{"compound": "HgLi₂Br₄", "space_group": "Aem2, #39", "method": "r2SCAN", "volume [Å³ per atom]": 29.3}